Task: estimate the r2SCAN result for the Cu-S complex formed by replacing two Mo atoms with one Cu and one S in molybdenum (No. 229) (108-site supercell, 3.06 Å apart, on lattice sites 3.15 Å apart, sharing 4 host neighbours).
Answer: minimum S-Mo distance 2.54 Å and off-center displacement of S 0.26 Å